DFT results

Within r2SCAN, SrSnGeO₅ (C2/c, no. 15) is found to have a band gap Eg neglecting spin-orbit coupling (r2SCAN) of 3.28 eV. Within r2SCAN, RbNa₂As (Pmmn, no. 59) is found to have a band gap Eg neglecting spin-orbit coupling (r2SCAN) of 0.50 eV. Within r2SCAN, C₈H₈AgN₃O₃ (P1̄, no. 2) is found to have a band gap Eg neglecting spin-orbit coupling (r2SCAN) of 2.79 eV. Within r2SCAN, V2Ru3Ge2 (R3m) is found to have a band gap Eg neglecting spin-orbit coupling (r2SCAN) of 0.06 eV. Ba₂Ag₂TeSeF₂ (P4mm, no. 99) was studied in r2SCAN, where its band gap Eg neglecting spin-orbit coupling (r2SCAN) equals 1.80 eV. Ti2PdPtGe2 (Pm) was studied in r2SCAN, where its band gap Eg neglecting spin-orbit coupling (r2SCAN) equals 0.92 eV. CaIn2S4 (P4122) was studied in r2SCAN, where its band gap Eg neglecting spin-orbit coupling (r2SCAN) equals 1.43 eV. Experimentally, CaIn2S4 (Fd-3m) has a band gap of 1.98 eV. RbLaSiTe₄ (P2₁/m, no. 11) was studied in r2SCAN, where its band gap Eg neglecting spin-orbit coupling (r2SCAN) equals 1.28 eV. Within r2SCAN, Ba₃InSe₄Br (I4/mcm, no. 140) is found to have a band gap Eg neglecting spin-orbit coupling (r2SCAN) of 2.69 eV. SrCu2GeS4 (P3221) was studied in r2SCAN, where its band gap Eg neglecting spin-orbit coupling (r2SCAN) equals 1.53 eV. When SrCu2GeS4 (trigonal) is measured, the band gap is 2.8 eV. Within r2SCAN, Cd(SH)Br (P63mc) is found to have a band gap Eg neglecting spin-orbit coupling (r2SCAN) of 3.07 eV. Within r2SCAN, Pb₄SnSe₅ (R3̄m, no. 166) is found to have a band gap Eg neglecting spin-orbit coupling (r2SCAN) of 0.35 eV.